Calculated properties

## gaseous SbMe2(SMe), name: (methanethiolato)dimethylantimony
binary-encounter-Bethe (BEB) theory on Hartree-Fock orbitals with an ωB97M-V threshold results
remark: not checked against measurements
total ionisation cross section σ_ion for 10 eV electrons: 0.603 Å²
total ionisation cross section σ_ion for 12 eV electrons: 1.75 Å²
total ionisation cross section σ_ion for 15 eV electrons: 3.80 Å²
total ionisation cross section σ_ion for 20 eV electrons: 7.87 Å²
total ionisation cross section σ_ion for 30 eV electrons: 13.2 Å²
total ionisation cross section σ_ion for 50 eV electrons: 17.0 Å²

## gas-phase reaction CoHBr → Co + HBr
PBE0-D3(BJ) results
remark: not checked against measurements; the saddle lies below the separated products
enthalpy of activation at 298 K (one step): 200.6 kJ/mol
entropy of activation at 298 K and 1 bar (one step): 2 J/(mol K)

## amorphous In-Ga-Zn-O (In:Ga:Zn = 1:1:2), O atom (neighbours Zn at 1.90 Å (which has 4 O), Zn at 1.92 Å (4 O), Zn at 1.97 Å (4 O), Zn at 2.05 Å (4 O)), defect-free quenched configuration #5
HSE06 ΔSCF on r2SCAN geometries results
remark: not checked against measurements; a learned potential made the glass
O 1s core-level binding energy shift relative to the O average in the defect-free film: -0.06 eV

## B20 rhodium monosilicide [P213]
GGA-PBEsol results
remark: not checked against measurements
Fermi surface area (both spin channels included): 4.08 Å⁻²
vF (Fermi-surface average): 3.18 ×10⁵ m/s
electronic density of states at the Fermi energy, N(EF): 0.132 states/(eV atom)

## reaction H2O* + O* → 2 OH* on Si-terminated tetragonal WSi2(112)
rev-vdW-DF2 results
remark: the surface itself rearranges
r(O···H) of the scissile bond in the transition structure: 1.15 Å
H-O bond length in the transition state (forming bond): 1.32 Å
modulus of the imaginary harmonic frequency of the transition structure on a rigid slab: 376 cm⁻¹
net adsorbate charge at the transition state from Bader analysis: -1.67 e

## amorphous HfO2 with 6.7 OH per nm², dichlorobis(cyclopentadienyl)hafnium adsorbed, 1.19 nm² cell
ωB97M-V//r2SCAN+rVV10 results
remark: not checked against measurements; one patch of a glass that a learned potential made
adsorption energy of the intact molecule, negative when bound: -1.51 eV

## Ti-site Rh in amorphous Ti42Si8N50, mean of the per-site values
r2SCAN meta-GGA results
remark: a learned potential made the glass
Rh Bader charge: 0.07 e
volume of the Bader basin of Rh: 16.8 Å3
local magnetic moment of Rh: 0.1 Bohr magnetons
shortest Rh–X distance (X = any atom): 2.05 Å

## clean (101) surface of anatase TiO2 with 1.7 O nm⁻² exchanged for F at a ratio of 2 F per O, lateral cell area of 1.16 nm²
r2SCAN+rVV10 results
remark: from a provisional projection
ICOHP(F-Ti), mean for added F bonded to 2 Ti: -3.23 eV
ICOBI-derived mean bond order of F–Ti bonds formed by added F having 2 Ti in the first coordination shell: 0.39

## elementary step CH3CH2C(C)O* + O* → CH3CHC(C)O* + OH* on Ru(10-15)
rev-vdW-DF2 results
remark: not checked against measurements
ΔrE for separately adsorbed species: 0.03 eV

## gaseous Ru(CO)3(N2)⁺, doublet, cation of: tricarbonyl(dinitrogen)ruthenium
ωB97X-D3(BJ) results
maximum C-Ru-N angle: 180 degrees

## amorphous In-Ga-Zn-O (In:Ga:Zn = 4:1:1), Ga atom (bonded to 4 O; 2.53 Å from the defect) at an O vacancy holding two H (charge +2; as one H on metal and a hydroxyl; the missing O was bonded to 3 In and 1 Ga; nearest metals In at 2.2 Å, In at 2.2 Å, In at 2.3 Å, Ga at 2.4 Å and In at 3.1 Å)
LAK on r2SCAN geometries results
remark: such values missed their lab check; a learned potential made the glass
⁷¹Ga NMR quadrupolar coupling parameter C_Q: 18.3 MHz

## reaction MoO2(acac)2* → MoO2(CH3C(O)CC(CH3)O)(acac)* + H* on Mo(110), acac: acetylacetonate
harmonic transition-state theory on RPBE//rev-vdW-DF2 results
log10 of the forward rate constant in s⁻¹ at 200 °C: 6.6
log10 of the forward rate constant in s⁻¹ at 300 °C: 7.7
log10 of the forward rate constant in s⁻¹ at 400 °C: 8.5
base-10 logarithm of the reactive sticking coefficient at 300 °C: 0.0

## AlIr [Pm-3m], F bound to the Ir vacancy, F adjacent to 6 Al
r2SCAN meta-GGA results
remark: the real crystal is probably full of vacancies, unlike this ideal one; rough, from a coarse k-mesh
defect relaxation volume: -1.8 Å3

## heavily Sn-doped GaN (P6₃mc) at a doping level of 9.2×10²⁰ cm⁻³ (2.08% of Ga replaced), periodic neutral impurities, r2SCAN lattice of the undoped host, spin-orbit coupling neglected
r2SCAN meta-GGA results
remark: the same calculation in HSE06 missed its lab check
c-axis optical effective mass of the undoped host at the same electron density in the rigid-band approximation: 0.389 m₀
free-carrier optical mass for light polarized perpendicular to c (rigid-band host, equal electron concentration): 0.437 m₀

## Zn(iPr)2 adsorbed on α-cristobalite SiO2(101) with 4.9 single silanols per nm², molecularly adsorbed at 0.61 per nm²
r2SCAN+rVV10 results
minimum nonbonded Zn(ads)···O(surf) distance: 3.00 Å

## oxygen interstitial (O_i) in amorphous In-Zn oxide with In:Zn = 1:1, at a site where it rests at charge 0 as a peroxide ion, with O bonded to Zn at 1.94 Å, In at 2.22 Å, Zn at 2.38 Å, and O bonded to Zn at 1.95 Å, In at 2.28 Å, Zn at 2.47 Å
r2SCAN meta-GGA results
remark: a learned potential made the glass; not checked against measurements, and a related check on crystals missed; one site in one model
charge-state transition level (0/2-) referenced to the VBM: 0.50 eV